Simulation summary

| Formula | Symmetry | Theory | Theoretical smallest direct gap [eV] |
|---|---|---|---|
| Sr2ScBiO6 | P4/mmm | HSE06 hybrid DFT | 1.090 |
| ordered Na0.5Li0.5CuSe | P4mm | HSE06 hybrid DFT | 1.534 |